Simulation summary

Formula & Space group & Case & Theory & Remark & ω$_{max}$(Γ) [1/cm] \\
\hline
cubic Mn$_{2}$FeAl intermetallic & No. 225 & - & PET-OMat-S (machine-learned potential) & not the ground state; without LO-TO splitting & 365 \\
tetragonal Sc$_{2}$GaAlN$_{4}$ (scandium gallium aluminum nitride) & No. 82 & -1.5% uniaxial strain along [110] & DFT (PBEsol) & without LO-TO splitting & 646 \\